We ran r2SCAN and r2SCAN+rVV10 on Hf2SeS3 (P-3m1) and found that its electronic permittivity is 8.00, its ionic permittivity is 18.8, its refractive index is 2.83, its birefringence is 0.829, its reflectance below the gap is 0.228 and its electronic polarisability is 23.2 Å³ per formula unit.
We ran DFT (r2SCAN) on Cs2B12H12 (Fm-3) and found that its highest phonon frequency is 2587 cm-1, its mean phonon frequency is 970 cm-1, its Debye temperature of the mean phonon frequency is 1860 K, its widest phonon gap is 1449 cm-1, its zero point energy is 180.3 meV/atom and its isochoric specific heat at 298 K is 0.607 J/(g K).